Q: What does DFT (PBEsol) give for Mo2NiPt (space group Pmm2, #25) (superlattice, 3/3 stacking)?
A: The calculated Eg is 0.00 eV.

Q: What does PET-OMAD-S+D3(BJ) (machine-learned potential) give for Li2GeTe3 (space group Imm2, #44)?
A: The enthalpy of formation is -0.42 eV atom⁻¹.

Task: estimate the DFT (PBEsol) result for FePtCo2Mn4Pd4 (space group P1, #1) (superlattice, 2/2 stacking) (remark: not the ground state; doubtful).
Answer: enthalpy of formation 0.06 eV atom⁻¹

Q: What does PET-OMat-S (machine-learned potential) give for MoNi3Cu2Pd2 (space group Pm, #6) (superlattice, 2/2 stacking)?
A: The bulk modulus K is 181 GPa.

Q: What does DFT (r2SCAN) give for CoNiSi2 (space group P21/m, #11) (superlattice, 2/2 stacking)?
A: The density of states N(E) averaged over approximately EF ± 0.4 eV is 0.265 states/eV per atom, the spin polarisation in the vicinity of the Fermi level is -25.79 % and the largest single-site spin moment (m_max) is 0.553 μB.

Q: What does PET-OMat-S (machine-learned potential) give for WIr2Pt2 (space group P4/n, #85) (superlattice, 2/2 stacking)?
A: The enthalpy of formation is -0.22 eV atom⁻¹.

Q: What does DFT (r2SCAN) give for Fe3CuBi2Sb2Te4 (space group Pm) (1 + 1 superlattice) (remark: not the ground state)?
A: The V/N is 30.5 Å^3/atom.

Q: What does DFT (PBEsol) give for MnRuAs4 (space group P2/m, #10)?
A: The V/N is 16.0 Å^3/atom.

Task: estimate the DFT (PBEsol) result for rhombohedral CsGeI3 (remark: doubtful: the k-mesh, or the interpolation on it, may be too coarse).
Answer: electron effective mass m* 0.22 mₑ

Q: What does TASK give for a sheet of NbS2H (two layers, turned 180°, S over S)?
A: The electron affinity χ is 4.09 eV.

Task: estimate the PET-OMat-S+D3(BJ) (machine-learned potential) result for Ca2MoSeO8 (space group I-4, #82) (superlattice, 1/1 stacking).
Answer: bulk modulus K 84 GPa

Task: estimate the DFT (r2SCAN) result for SrMg2Ge2 (space group I4/mmm, #139).
Answer: V/N 23.3 Å^3/atom

Task: estimate the DFT-LDA result for CoInSn (space group P4/mbm, #127) (superlattice, 1/1 stacking).
Answer: density of states N(E) averaged over approximately EF ± 0.4 eV 0.745 states/eV per atom

Task: estimate the r2SCAN+rVV10 result for a freestanding sheet of MnSeTe (parallel-stacked bilayer, Se on top of Mn).
Answer: lattice constant a 3.661 Å, average nearest-neighbor distance 2.561 Å, height difference Δz between the highest and lowest atoms 9.135 Å and interlayer separation d (center to center) 6.138 Å

Q: What does WC give for Nb2Co4AlGa (space group P4/mmm, #123) (superlattice, 1/1 stacking)?
A: The density of states N(E) averaged over approximately EF ± 0.4 eV is 0.476 states/eV per atom, the spin polarisation in the vicinity of the Fermi level is 22.37 %, the largest single-site spin moment (m_max) is 0.987 μB, the magneto-crystalline anisotropy energy per atom (positive values indicate an easy axis) is 0.000 meV/atom, the magnetocrystalline anisotropy energy per unit volume (positive values favor an easy axis) is 0.001 MJ/m³ and the element-resolved orbital moment for the most magnetic element is 0.040 μB.

Task: estimate the DFT (PBEsol) result for NiZr (space group P21/m, #11).
Answer: mass density 7.704 g/cm3, average nearest-neighbor distance 2.618 Å, lattice constant a 3.256 Å, b 4.021 Å, c 5.190 Å and β (conventional cell) 108.0 degrees